Calculated properties

## Al$_2$In$_2$AsSb$_3$ (Amm2, #38)
PBEsol+D3 results
remark: doubtful: it includes the strain energy of another functional's geometry
mixing energy relative to Al$_4$AsSb$_3$ and In$_4$AsSb$_3$ in the Amm2 structure: 4.998 meV per atom